Computed values

Within DFT-r2SCAN, orthorhombic LiMgIn2S4 (lithium magnesium indium sulfide) (space group Imma) is found to have a magnetization M of 0.00 μB per atom.

Within DFT-PBEsol, π-SnSe is found to have a magnetization M of 0.00 μB per atom.